Simulation summary

1. rock-salt HfC (space group Fm$\bar{3}$m, #225), +1% biaxial strain in the (001) plane: DFT-PBEsol lowest optical phonon at the zone centre (negative if imaginary) 420.8 cm⁻¹